Computed values

With r²SCAN, we obtain for InK₂ (No. 191) a formation energy of 0.00 eV/atom.
With PBEsol+DMFT, we obtain for NiZrAs (No. 63) (biaxially strained by +1.6% in the (001) plane, cell otherwise fixed) a calculated band gap of 0.00 eV.
With HSE06, we obtain for GaInCdGeN₄ (No. 82) (-3% axial strain along [100] at fixed cross-section) a calculated smallest direct gap of 1.973 eV, a hole mass (harmonic mean over directions) of 0.418 m_e, an energy relative to the unstrained cell of 9.355 meV/atom and a uniaxial stress, positive in tension of -7.444 GPa.
As measured, unstrained Fe0.5Co0.5 (alloy) has a magnetic anisotropy constant of -0.0068 MJ/m³ (293 K, K1). As measured, unstrained CoFe (Pm-3m) has an ordered moment of 2.9 μB (for Fe). Calculations on B2 CoFe (Pm-3m) (+1.6% uniaxial strain along [001], other dimensions held) with PBEsol yield a density of states within about 0.2 eV of the Fermi level of 0.820 states/eV per atom, a mean Fermi velocity of 3.622 10⁵ m/s, a spin polarisation near the Fermi level of -61.85 %, a largest spin moment on one atom of 2.735 μB, a magnetocrystalline anisotropy (positive for an easy axis) of 0.019 meV/atom and a magnetocrystalline anisotropy per volume (positive for an easy axis) of 0.269 MJ/m³.
With PBEsol, we obtain for InCuPb₂O₃S (No. 129) a median energy of the optical transitions of 3.612 eV.
Calculations on LaYSbBi (No. 160) with HSE06 yield a lowest optical phonon at the zone centre (negative if imaginary) of 92.93 cm⁻¹.
With PET-OMat-S (machine-learned potential), we obtain for Pt₂CoFe₃ (No. 10) (biaxially strained by -3.6% in the (010) plane, cell otherwise fixed) an energy relative to the unstrained cell of 28.20 meV/atom and a mean in-plane stress, positive in tension of -9.781 GPa.
With PET-OMAD-S (machine-learned potential), we obtain for HfTa2SiC4 (P3m1) a shear modulus (Hill average) of 62.33 GPa, a Young's modulus (Hill average) of 168.6 GPa, an elastic constant C11 of 290.7 GPa, an elastic constant C12 of 120.1 GPa, an elastic constant C13 of 156.8 GPa and an elastic constant C33 of 268.8 GPa.
With PET-MAD-S 1.6 (machine-learned potential), we obtain for ordered HgS₀.₅Se₀.₅ (No. 156) a bulk modulus of 50 GPa.
Calculations on Mg₂Fr₄Se₃O (No. 8) with HSE06 yield a calculated band gap of 2.57 eV.
With MACE-MPA-0 (machine-learned potential), we obtain for TlCuCs₂F₆ (No. 225) a volume of 18.4 Å³/atom.
With r²SCAN+SOC, we obtain for AlMn₃Ta₂ (No. 123) a density of states within about 0.2 eV of the Fermi level of 0.459 states/eV per atom, a largest spin moment on one atom of 3.280 μB and a largest orbital moment on one atom, in size of 0.014 μB.
With PBEsol+SOC, we obtain for CoPuC₂ (No. 38) (+1.5% equibiaxial strain in (001)) a density of states within about 0.2 eV of the Fermi level of 1.440 states/eV per atom, a largest spin moment on one atom of 4.315 μB and a largest orbital moment on one atom, in size of 2.532 μB.
Calculations on Co₄WTa₅ (No. 123) (at the lattice parameters of Ta₅WMo₄) with PBEsol yield a transverse speed of sound in a polycrystal of 1.862 km/s and an elastic Debye temperature of 245.4 K.
Calculations on CdBa₂S₃ (No. 164) with PBEsol yield an elastic constant C33 of 76.76 GPa, an elastic constant C44 of 27.20 GPa, a Poisson's ratio (Hill average) of 0.363, a longitudinal speed of sound in a polycrystal of 3.937 km/s, a transverse speed of sound in a polycrystal of 1.827 km/s and an elastic Debye temperature of 204.1 K.
When PbO (massicot, Pbcm) is measured, the bulk modulus is 22.7 GPa (single crystal, isothermal, single-crystal XRD compression). With N12, we obtain for PbO (No. 225) a bulk modulus of 97 GPa.
With r²SCAN, we obtain for Pt₃V₂ (No. 71) (+3% equibiaxial strain in (100)) a calculated band gap of 0.00 eV.
With r²SCAN, we obtain for Nb₃Si₅C₈ (No. 156) (pressurized to 8 GPa) a density of states within about 0.4 eV of the Fermi level of 0.325 states/eV per atom.
With r²SCAN, we obtain for PtAl₂SrO₆ (No. 148) a formation energy of -2.56 eV/atom.
Calculations on Ga₂STe₂ (No. 44) (-0.75% equibiaxial strain in (100)) with HLE17 yield a mean electron effective mass of 0.23 m_e.
With r²SCAN, we obtain for Hf2C3 (Cmcm) a density of states within about 0.2 eV of the Fermi level of 0.128 states/eV per atom.
Calculations on AgPt₆Sc (No. 123) with HSE06 yield a formation energy of -0.61 eV/atom.
Calculations on Ir4Mg3Si (I4/mmm) with PET-MAD-S 1.6 (machine-learned potential) yield a volume of 14.0 Å³/atom.
With vdW-DF2, we obtain for NiCo3 (P4/mmm) a formation energy of 0.09 eV/atom.